Calculated properties

Q: What does r²SCAN+rVV10 give for YSbSe4 (P21/c)?
A: The density is 6.06 g cm⁻³, the formation energy with respect to competing phases is 69 meV atom⁻¹ and the E_coh is 3.97 eV per atom.

Q: What does r2SCAN give for a (10-11) slab of rhombohedral W2Cr2InO3F9 (R32) (remark: may be polar)?
A: The surface energy per unit area is 0.77 J/m².